Simulation summary

monoclinic MgMnBi$_2$S$_4$Br$_2$ (space group C2/m) was studied in r2SCAN+rVV10 (remark: not the ground state), where its net magnetic moment equals 0.5 μB/atom.
Within MN15, monoclinic CaCrF$_5$ (space group C2/c) is found to have a net magnetic moment of 0.4 μB/atom.
The (101) surface of Tb2O2Te (space group I4/mmm) (3.7 Å film) was studied in PBEsol+SOC, where its net magnetic moment equals 2.4 μB/atom.
a (101)-oriented tetragonal Tl$_2$MnCl$_2$Br$_4$ surface (space group I4/mmm) (film thickness 22.8 Å) was studied in r2SCAN+rVV10, where its net magnetic moment equals 0.3 μB/atom.
Within r²SCAN, a (110)-oriented film of Cs$_2$Rh$_2$NiS$_4$ (slab thickness of about 8 Å, indexed in the ordered cell, S atoms nearest the surface replaced with Se) is found to have a net magnetic moment of 0.2 μB/atom.
tetragonal ZrFe$_4$Ge$_2$ (space group P4$_2$/mnm) was studied in LDA, where its net magnetic moment equals 0.6 μB/atom.
orthorhombic Mg$_2$Co$_4$As$_3$P (space group Amm2) was studied in r²SCAN, where its net magnetic moment equals 0.3 μB/atom.
a (110)-oriented cubic MgMnAu$_2$ surface (space group Fm$\bar{3}$m) (film thickness 4.5 Å) was studied in GGA-PBEsol, where its net magnetic moment equals 1.0 μB/atom.
cubic HfMnIrRh (space group F$\bar{4}$3m) was studied in HSE, where its net magnetic moment equals 1.3 μB/atom.
The (010) surface of BaMo2F8 (space group Immm) (8.3 Å film) was studied in GGA-PBEsol (remark: not the ground state), where its net magnetic moment equals 0.5 μB/atom.
Within HSEsol, a (100)-oriented tetragonal MnAuAg surface (space group I4mm) (film thickness 6.6 Å) is found to have a net magnetic moment of 1.6 μB/atom.
a (11$\bar{2}$0)-oriented rhombohedral LaFeSi$_2$ surface (space group R$\bar{3}$m) (film thickness 3.9 Å) was studied in r²SCAN, where its net magnetic moment equals 0.7 μB/atom.